Within r²SCAN, Nb3Au2 [I4/mmm] is found to have a calculated band gap of 0.00 eV.

Within r²SCAN, Sr2Bi2Te5 [P-3m1] is found to have a calculated band gap of 1.01 eV.

PdAs2 [Pa-3] was studied in r²SCAN, where its calculated band gap equals 0.00 eV.

Within HSE06, BaSrMgP2 [Cmc21] is found to have a calculated band gap of 1.64 eV.

Within r²SCAN, Ra2Y2O5 [Pbam] is found to have a calculated band gap of 3.19 eV.

Within GW (G0W0@r2SCAN), AuScS2 [R-3m] (start: r²SCAN) is found to have a calculated band gap of 2.50 eV.

Within HSE06, CaAl2As2O7 [R32] is found to have a calculated band gap of 5.57 eV.

Within HSE06, NaCu2PSe4 [I-42m] is found to have a calculated band gap of 1.96 eV.